Simulation summary

We ran r2SCAN ΔSCF on an O atom (neighbours Ga at 1.92 Å (which has 5 O), In at 2.06 Å (5 O), In at 2.19 Å (5 O); 2.34 Å from the defect) at interstitial H (charge -1; as H on metal; nearest metals Zn at 1.6 Å, In at 1.9 Å, Zn at 2.4 Å, Zn at 2.5 Å and Ga at 2.9 Å) in amorphous InGaZnO_x (In/Ga/Zn molar ratio 2/1/3) (remark: not checked against measurements; a learned potential made the glass; usually not the lowest form at this charge; without the cell's charged background, about 0.2 eV higher per unit of positive charge) and found that its O 1s core-level binding energy shift relative to the O average in the defect-free film is -0.95 eV.